Simulation summary

Task: estimate the r²SCAN+D3(BJ) result for ZrTi2Se6 [C2/m].
Answer: a-axis length 16.24 Å, b lattice parameter 3.628 Å, c 7.572 Å, density 5.126 g/cc, ⟨d_NN⟩ 2.564 Å and β (conventional cell) 106.3 deg

Task: estimate the r2SCAN meta-GGA result for a neutral As vacancy in Y10Sn3As3 [P-62m] (32-atom cell).
Answer: average outward displacement of the defect's nearest neighbors 0.036 Å and maximum atomic displacement in the host lattice 0.146 Å

Task: estimate the DFT-LDA result for the Se_Ga defect in gallium phosphide (GaP) (x_Se = 3.7%) (remark: doubtful).
Answer: net spin magnetisation per cell 0.006 Bohr magnetons and largest atomic spin magnetic moment 0.001 Bohr magnetons

Q: What does HSE06 hybrid DFT give for the (110) surface of W2IrPt [P4/mmm] (film 7.7 angstroms in thickness) (remark: doubtful: it includes the strain energy of another functional's geometry)?
A: The surface energy is 3.33 J m⁻².

Task: estimate the MS0 result for Ti2Au2AlTl [P-4m2].
Answer: mean atomic volume 19.7 Å³ per atom

Q: What does r2SCAN meta-GGA give for the Ga_Al defect (site 6 of 7) in InAl7P2As6 [Pm] (1 out of 14)?
A: The a-axis length is 6.957 Å, the b lattice parameter is 4.018 Å, the c is 13.30 Å, the avg. dopant–NN distance (4 neighbors) is 2.464 Å and the relative change in volume per atom is -0.025 %.

Task: estimate the r2SCAN meta-GGA result for the (110) surface of Fr2RbLuF6 [Fm-3m] (10.2 Å film).
Answer: ionisation energy 6.51 eV

Task: estimate the TASK result for a sheet of FeWO4Cl [P4/nmm] (1 layer) (remark: not the ground state).
Answer: m_e* 1.45 m₀